Calculated properties

1. Ti2VCN2 (space group P-3m1), (10-10) face, 7.8 Å thick film: DFT (PBE) (remark: doubtful) work function 3.79 eV